First-principles data

Task: estimate the r2SCAN result for FrCoF6 (space group R-3).
Answer: total magnetic moment per atom 0.2 Bohr magnetons per atom